With r²SCAN, we obtain for the 237Np Mössbauer spectrum of NpO(SO4) [C2/c] a Np Mössbauer isomer shift with respect to NpAl2 of -1 mm/s. With r²SCAN, we obtain for GdCuZn2 [Cmcm, orthorhombic] an avg. Bader charge (Gd) of 1.42 e, an avg. Bader charge (Cu) of -0.71 e and an avg. Bader charge (Zn) of -0.36 e. Calculations on Cs2TiNb6O18 [P-3m1] with HSE06 yield a computed min. direct gap of 4.16 eV and a computed E_gap with SO coupling of 4.07 eV. Calculations on Ba2SiTe4 [P21/m] with r²SCAN+rVV10 yield an electron effective mass me* along the b direction of 0.46 m₀, a me*[001] of 0.60 m₀ and a conduction-band effective mass along the bc-plane normal of 5.1 m₀. With r²SCAN, we obtain for Zr4TiIn3 [I4/mmm, tetragonal] an avg. Bader charge (Zr) of 0.69 e, an avg. Bader charge (Ti) of 0.46 e and an avg. Bader charge (In) of -1.08 e. Calculations on Li2CaSiSe4 [I-42m, tetragonal] with r²SCAN yield a size of the Ca NMR quadrupolar coupling CQ of 0.901 MHz, a highest zero-field quadrupole resonance frequency of the Ca nuclei of 0.193 MHz, an electric field gradient Vzz at Si of 0.33 ×10²¹ V/m², a η of the EFG at Si of 0.00, an electric field gradient Vzz at Se of 26.0 ×10²¹ V/m² and a η of the EFG at Se of 0.30. With r²SCAN, we obtain for Cs2RaAm2O7 [I4/mmm, tetragonal] an avg. Bader charge (Cs) of 0.85 e, an avg. Bader charge (Ra) of 1.62 e, an avg. Bader charge (Am) of 2.40 e and an avg. Bader charge (O) of -1.16 e. Calculations on Hf3Nb2B6 [Cmmm, orthorhombic] with r²SCAN yield a perceptual lightness L* of 75, a color coordinate a* of 0.00, a b* (CIELAB color) of 6 and a C*ab of 6. With r²SCAN, we obtain for Y2Co3Ru [R-3m, rhombohedral] an avg. Bader charge (Y) of 1.50 e, an avg. Bader charge (Co) of -0.60 e and an avg. Bader charge (Ru) of -1.21 e. With r²SCAN, we obtain for Y3ZrN4 [Cmmm] a perceptual lightness L* of 39, a color coordinate a* of -9, a b* (CIELAB color) of -25 and a C*ab of 27. With r²SCAN+U+rVV10, we obtain for Tl3Cr2Cl9 [P63/mmc] a nearest-neighbour Cr–Cl distance of 2.29 angstrom and a nearest-neighbour Tl–Cl distance of 3.25 angstrom. Calculations on Ca2LaSb2 [P-3m1, trigonal] with r²SCAN+rVV10 yield an avg. Bader charge (Ca) of 1.33 e, an avg. Bader charge (La) of 1.51 e and an avg. Bader charge (Sb) of -2.09 e. Calculations on ZnTiO3 [P-1, triclinic] with r²SCAN yield an avg. Bader charge (Zn) of 1.38 e, an avg. Bader charge (Ti) of 2.27 e and an avg. Bader charge (O) of -1.22 e. Calculations on C12H21NO3S [P21, monoclinic] with r²SCAN+rVV10 yield an average Bader volume of C of 8.3 Å3, an average Bader volume of H of 6.4 Å3, an average Bader volume of O of 17.7 Å3, an average Bader volume of N of 13.6 Å3 and an average Bader volume of S of 15.5 Å3. With r²SCAN, we obtain for Li4SrP2 [R-3m, rhombohedral] a bulk-to-shear modulus ratio of 1.16, a longitudinal wave velocity of 6.35 km/s, a speed of sound (transverse waves) of 4.02 km/s, a vm of 4.43 km/s, a Debye temperature (ΘD) of 505 K and a minimum phonon thermal conductivity of 1.2 W/m·K. Calculations on Li2RhF6 [P42/mnm, tetragonal] with r²SCAN yield an electric field gradient Vzz at Li of -0.043 ×10²¹ V/m², a η of the EFG at Li of 0.96, a size of the Li NMR quadrupolar coupling CQ of 0.041 MHz, a highest zero-field quadrupole resonance frequency of the Li nuclei of 0.024 MHz, an electric field gradient Vzz at Rh of -22.1 ×10²¹ V/m² and a η of the EFG at Rh of 0.02. Calculations on CaLa2Pt4Ga3 [P-4m2, tetragonal] with r²SCAN yield a ρλ product along the least favorable axis of 31.3 ×10⁻¹⁶ Ω m². With r²SCAN+rVV10, we obtain for the 119Sn Mössbauer spectrum of YCuSnTe2Se [Cmcm] a Sn isomer shift relative to CaSnO3 or SnO2 of 3.79 mm/s, a tin quadrupole splitting Δ of 0.38 mm/s, an electric field gradient Vzz at Sn of -4.03 ×10²¹ V/m² and a η of the EFG at Sn of 0.91. Calculations on Tl3La2ScTe6 [C2/m, monoclinic] with r²SCAN+rVV10 yield a nearest-neighbour Sc–Te distance of 2.98 angstrom, a nearest-neighbour La–Te distance of 3.20 angstrom and a nearest-neighbour Tl–Te distance of 3.40 angstrom. With r²SCAN+U, we obtain for K2U(PO4)2 [P-3, trigonal] an energy separation between the spin-up and spin-down valence band maxima of 1.84 eV and an energy of the other spin channel's band edge above the conduction band minimum of 0.79 eV. With r²SCAN, we obtain for TaWC [P3m1] a nearest-neighbour W–C distance of 2.13 angstrom and a nearest-neighbour Ta–C distance of 2.17 angstrom. With r²SCAN+rVV10, we obtain for Rb2KUS4 [P2/m] an electric field gradient Vzz at K of -2.12 ×10²¹ V/m², a η of the EFG at K of 0.83, a size of the K NMR quadrupolar coupling CQ of 3.09 MHz and a highest zero-field quadrupole resonance frequency of the K nuclei of 1.71 MHz. With r²SCAN+U, we obtain for Ba2CuMn2F14 [C2/c] a ΔEf of -3.01 eV atom⁻¹. Calculations on VAl [P21/m, monoclinic] with r²SCAN yield a ΔEf of -0.35 eV atom⁻¹.